DFT results

Q: What does diffusion Monte Carlo on cohesion (with LDA's fixed nodes) give for zircon-type YAsO4 in #141?
A: The DMC atomization energy per atom is 5.80 eV atom⁻¹.